Task: estimate the HSE06 hybrid DFT result for BaMnNiSb₂ [F222] (remark: doubtful: it relaxed to a cell whose proportions differ from the given one's by over 8%).
Answer: volume 26.4 Å³/atom

Task: estimate the PET-OMat-S (machine-learned potential) result for Ga2Al3As5 [I-4m2].
Answer: volume 23.6 Å³/atom

Q: What does HISS give for Cu₂CdIn₂Se₃S₂ [Cm]?
A: The volume is 23.9 Å³/atom.

Q: What does r2SCAN meta-GGA give for ZrAgCu [P6̄m2]?
A: The volume is 16.9 Å³/atom.

Task: estimate the DFT-LDA result for Al₃InAs₄ [P4̄3m] (at 3 GPa).
Answer: volume 22.6 Å³/atom

Q: What does r2SCAN meta-GGA give for CuSiPS [R3m]?
A: The volume is 17.7 Å³/atom.

Q: What does LDA+U give for calcium hafnium oxide [R3̄]?
A: The volume is 12.9 Å³/atom.

Task: estimate the DFT (PBEsol) result for Mg3Pb3Se5Te [P3m1].
Answer: volume 32.3 Å³/atom

Q: What does vdW-DF2 give for AuCdI₃ [C2/m]?
A: The volume is 39.9 Å³/atom.

Task: estimate the r2SCAN meta-GGA result for InGa₂P₃ [I4̄m2] ((001) in-plane biaxial strain of +3%).
Answer: volume 22.6 Å³/atom

Q: What does DFT (PBEsol) give for ScIrGa₂ [Cmcm] (uniaxially strained by +3% along [010])?
A: The volume is 16.5 Å³/atom.

Q: What does DFT (PBEsol) give for Pd₂Au [Immm]?
A: The volume is 15.3 Å³/atom.